{"compound": "SiMe3Cl adsorbed on Ru(0001), with a full layer of H in fcc hollows", "system": "coverage 0.99 per nm², intact", "method": "r2SCAN+rVV10", "shortest non-bonded adsorbate Cl to surface Ru distance [Å]": 3.79}